First-principles data

Crystal & Space group & Case & Functional & Result \\
\hline
Ta2NbW3 & Cmmm & - & MACE-MPA-0 (machine-learned potential) & Voigt–Reuss–Hill shear modulus 93.60 GPa; Hill Young's modulus E$_H$ 253.7 GPa; Poisson's ratio (Hill) 0.355; longitudinal sound velocity v$_l$ (polycrystalline) 5.046 km s⁻¹; shear sound speed (polycrystalline) 2.390 km s⁻¹; Θ$_D$ (elastic) 311.4 K \\
Ba2LuSbO6 & R-3m & on the lattice of Ba2LuBiO6 & r²SCAN & ε(0) 26.8 \\
Ba$_3$CaH$_4$N$_4$ & I4mm, #107 & - & TPSS & volume per atom 16.2 A^3/atom \\
Sn2S2SeTe & P3m1 & - & LDA & N(E) within ~0.2 eV of E$_F$ 0.298 states/eV per atom \\
Ga$_2$InN$_3$ & I$\bar{4}$m2, #119 & - & r²SCAN & volume per atom 12.7 A^3/atom \\
Al$_3$InLa & I4mm, #107 & - & PET-MAD-S 1.6 (machine-learned potential) & Voigt–Reuss–Hill shear modulus 28.88 GPa; Hill Young's modulus E$_H$ 76.69 GPa; elastic stiffness coefficient c$_{11}$ 117.0 GPa; elastic stiffness coefficient c$_{12}$ 50.19 GPa; elastic stiffness coefficient c$_{13}$ 52.79 GPa; elastic stiffness coefficient c$_{33}$ 122.0 GPa \\
RhY$_2$ & R$\bar{3}$m, #166 & fixed La$_2$Rh cell & TM & N(E) within ~0.2 eV of E$_F$ 0.888 states/eV per atom; mean Fermi speed 3.228 10⁵ m/s \\
La$_2$N$_2$Zn & I4/mmm, #139 & fixed MgLa$_2$N$_2$ cell & optB86b-vdW & computed electronic band gap 0.00 eV \\